crystal	symmetry	functional	remark	result
Li2CrVO4	R-3m	r2SCAN+U	the magnetic order is undecided	highest magnetic moment on any atom 2.42 Bohr magnetons; volume magnetization μ<sub>0M</sub> 0.00 T
YUO4	I41/amd	r2SCAN+U	the magnetic order is undecided	highest magnetic moment on any atom 0.89 Bohr magnetons; volume magnetization μ<sub>0M</sub> 0.15 T; energy gain of the FM state over the most stable alternative spin configuration 0.0 meV per magnetic atom
CaFeO(AsO4)	C2/c	r2SCAN+U	-	highest magnetic moment on any atom 3.83 Bohr magnetons; volume magnetization μ<sub>0M</sub> 0.00 T; energy gain of the FM state over the most stable alternative spin configuration -140 meV per magnetic atom
K2 O8 Os3	#12	r2SCAN meta-GGA	-	highest magnetic moment on any atom 0.66 Bohr magnetons; volume magnetization μ<sub>0M</sub> 0.00 T
nickel trifluoride	#148	r2SCAN meta-GGA	-	highest magnetic moment on any atom 1.57 Bohr magnetons; volume magnetization μ<sub>0M</sub> 0.27 T; energy gain of the FM state over the most stable alternative spin configuration 12 meV per magnetic atom
SrMoO3	P21/m	r2SCAN+U	-	highest magnetic moment on any atom 1.06 Bohr magnetons; volume magnetization μ<sub>0M</sub> 0.00 T; energy gain of the FM state over the most stable alternative spin configuration -119 meV per magnetic atom
Ba3 Fe1 Ni2 O8	#11	r2SCAN+U	the magnetic order is undecided	highest magnetic moment on any atom 3.24 Bohr magnetons; volume magnetization μ<sub>0M</sub> 0.12 T; unsigned degree of spin polarisation at E<sub>F</sub> 100 %; energy gain of the FM state over the most stable alternative spin configuration -41 meV per magnetic atom
Gd1 H8 Hf3	#221	r2SCAN meta-GGA	the magnetic order is undecided	highest magnetic moment on any atom 6.86 Bohr magnetons; volume magnetization μ<sub>0M</sub> 0.75 T; unsigned degree of spin polarisation at E<sub>F</sub> 23 %; energy gain of the FM state over the most stable alternative spin configuration 3 meV per magnetic atom